First-principles data

orthorhombic Cu2Br3 in Imm2, no. 44 by r2SCAN+rVV10 -> theoretical band gap Eg 0.00 eV
BaRhSb in P21/c by r2SCAN+rVV10 -> imaginary part of the interband dielectric function at 0.5 eV 32, imaginary part of the interband dielectric function at 0.75 eV 29, imaginary part of the interband dielectric function at 1 eV 26, imaginary part of the interband dielectric function at 1.25 eV 22, imaginary part of the interband dielectric function at 1.5 eV 18, imaginary part of the interband dielectric function at 2 eV 14
triclinic C15H18O2 in P-1, no. 2 by r2SCAN+rVV10 -> average partial charge on carbon by Bader partitioning 0.09 e, average partial charge on hydrogen by Bader partitioning 0.06 e, average partial charge on oxygen by Bader partitioning -1.24 e
triclinic TiPb2KBr8 in P-1, no. 2 by r2SCAN+U+rVV10 -> volume per atom 31.2 Å3/atom
Rb3Ag2CaF9 in P-3m1 by DFT-HSE06 -> theoretical smallest valence-to-conduction band separation at the same k-point 0.76 eV
tetragonal In2ZrMg in P4/mmm, no. 123 by DFT-r2SCAN (remark: metallic, and in good metals electrons carry most of the heat) -> Pugh ratio (K/G) 1.50, speed of sound (longitudinal) 4.77 km s⁻¹, shear sound velocity 2.83 km s⁻¹, average acoustic velocity 3.13 km s⁻¹, T_Debye 336 K, theoretical minimum κL 0.75 W/(m K)
monoclinic Mo5V4 in C2/m, no. 12 by DFT-r2SCAN -> reflectivity (450 nm) 58 %, reflectivity (550 nm) 60 %, reflectivity (633 nm) 60 %, reflectivity (650 nm) 61 %
monoclinic Dy2NdRb3S6 in C2/m, no. 12 by r2SCAN+rVV10 shifted to the HSE06 gap -> static refractive index n(0) 2.15, electronic dielectric constant 4.64, refractive index at 589 nm 2.26, optical anisotropy Δn in the long-wavelength limit 0.094, optical birefringence at 589 nm 0.119, Abbe number 15
LaRhSn2 in Cmcm by DFT-r2SCAN -> PDOS(EF) of lanthanum 5d orbitals per eV per atom of La 0.56, PDOS(EF) of lanthanum 4f orbitals per eV per atom of La 0.085, PDOS(EF) of rhodium 4d orbitals per eV per atom of Rh 0.42, PDOS(EF) of tin 5s orbitals per eV per atom of Sn 0.038, PDOS(EF) of tin 5p orbitals per eV per atom of Sn 0.28
tetragonal Zn4Rh2Ca in P42/mnm, no. 136 by DFT-r2SCAN -> resistivity–mean free path product along the worst axis 18.0 ×10⁻¹⁶ Ω m²
orthorhombic BiLa3O7 in Cmcm, no. 63 by r2SCAN shifted to the HSE06 gap -> direct-transition absorption onset at α = 1 × 10⁴ cm⁻¹ 3.45 eV, theoretical energy difference ΔE (absorption onset minus band gap) 0.64 eV, direct-transition absorption onset at α = 10 × 10⁴ cm⁻¹ 3.77 eV, direct absorption coefficient at 589 nm 0.00 per μm, ideal PCE at 0.5 μm absorber thickness (direct transitions only) 1.5 %
tetragonal AgCo2Hf2 in P4/mbm, no. 127 by DFT-r2SCAN -> shortest Co–Co distance 2.41 Å, minimum Hf–Co interatomic distance 2.62 Å, minimum Co–Ag interatomic distance 2.82 Å
orthorhombic Pt5LaSi3 in Cmcm, no. 63 by DFT-r2SCAN -> unscreened intraband plasma energy 3.15 eV, unscreened plasma energy (minimum over polarisation directions) 2.57 eV, position of the lowest plasmon resonance 16.02 eV, αs (opaque sample) 48 %, light transmittance τv of a 10 nm layer 29 %, hyperbolic spectral bandwidth Δ(ħω) 0.00 eV
monoclinic Ga7Zn3 in C2/m, no. 12 by DFT-r2SCAN -> unscreened intraband plasma energy 10.67 eV, unscreened plasma energy (minimum over polarisation directions) 10.34 eV, position of the lowest plasmon resonance 13.63 eV, plasmonic FOM (−Re ε/Im ε) at 633 nm 3.1, αs (opaque sample) 8 %, light transmittance τv of a 10 nm layer 9 %
SrPtGa4 in Cmcm by DFT-r2SCAN -> average QTAIM atomic volume of Sr 17.7 Å^3, average QTAIM atomic volume of Pt 24.0 Å^3, average QTAIM atomic volume of Ga 19.0 Å^3
monoclinic NbNaOBr4 in C2, no. 5 by r2SCAN+rVV10 -> average QTAIM atomic volume of Na 10.5 Å^3, average QTAIM atomic volume of Nb 11.1 Å^3, average QTAIM atomic volume of O 14.7 Å^3, average QTAIM atomic volume of Br 36.0 Å^3